Calculations on an interstitial F atom paired with an interstitial F atom in c-Si (C2h, q = 0) with HSE06 at r²SCAN's lattice (remark: further local modes may be missing) yield a F–Si bond length (2nd shortest at the defect, 64-site supercell, single k-point) of 1.749 angstrom and a d_min(F–Si) at the defect (64-atom host supercell, 1 k-point) of 1.749 angstrom. Calculations on a F-on-O substitution paired with a missing Si atom in alpha-quartz SiO2 in P3221 (q = +1, point group C1) with HSE06 at r²SCAN's lattice (remark: further local modes may be missing) yield a F–Si bond length at the defect (72-site supercell, single k-point) of 1.567 angstrom and a length of the defect's O-O bond from a single-k-point calculation in a supercell of 72 sites of 1.430 angstrom.